Calculated properties

ordered Sn₀.₂₅Ge₀.₅Si₀.₂₅O₂ (Cmm2) by PBEsol → E_f -1.94 eV atom⁻¹
Sr₃Tc₂O₈ (R3̄m) by LAK (remark: doubtful: it includes the strain energy of another functional's geometry) → E_f -2.40 eV atom⁻¹
ordered Al₀.₂₅Ga₀.₇₅As (Cm), Cm order with 46% unlike pairs by LDA → E_f -0.34 eV atom⁻¹
CdMnSSe (R3m) by PET-OMat-S (machine-learned potential) → E_f -0.45 eV atom⁻¹